Computed values

* TeCl⁺ formation via neutral loss of SH from TeCl(SH)⁺ in the gas phase: ωB97M-V//ωB97X-D3(BJ) (remark: not checked against measurements) dissociation energy at 0 K 2.47 eV
* gas-phase dissociation SnCl3(acac)⁻ → SnCl2(acac)⁻ + Cl, acac: acetylacetonato: ωB97M-V//ωB97X-D3(BJ) (remark: not checked against measurements) dissociation energy at 0 K 2.08 eV